With r²SCAN+rVV10, we obtain for Sn₂CdO₂Cl₂ (space group C2/m) a formation energy from the elements of -1.39 eV/atom.